crystal, case, method, remark, C_Q (e²qQ/h) of ¹⁷O [MHz]
"a-InGaZnO4 (low density, 5.24 g/cc)", "O atom (bonded to 1 Ga and 2 Zn; to 2 Ga and 2 Zn without the defect; 1.71 Å from the defect) at an O vacancy (charge 0; the missing O was bonded to 1 Ga and 2 Zn; nearest metals Ga at 1.6 Å, Zn at 1.7 Å, Zn at 2.1 Å, Zn at 2.9 Å and Ga at 3.0 Å)", HSE06 on r2SCAN geometries, "such values missed their lab check; a learned potential made the glass; includes a lasting rearrangement of the glass; the sign means little, as η is near 1", -4.39